First-principles data

Ba2Mg3Zr2Co2 in P2/m by r2SCAN (remark: doubtful: it includes the strain energy of another functional's geometry) -> formation energy from the elements 0.19 eV per atom
Zr2CN in R-3m by LDA (remark: doubtful: it includes the strain energy of another functional's geometry) -> formation energy from the elements -1.59 eV per atom
Ni4As3Bi in Imm2 by PET-OMat-S (machine-learned potential) (remark: doubtful: it relaxed to a cell whose proportions differ from the given one's by over 8%) -> formation energy from the elements -0.20 eV per atom
Co3Ni2Si10 in Immm by r2SCAN+rVV10 (remark: doubtful: it includes the strain energy of another functional's geometry) -> formation energy from the elements -0.44 eV per atom